At the r2SCAN+rVV10 level, KRhP2O7 (space group P21/c, No. 14) shows a calculated energy band gap of 2.1 eV.
At the DD-r2SCANH with spin-orbit coupling level, MgIn10Se10S6 (space group R-3m) shows a calculated energy band gap of 1.1 eV.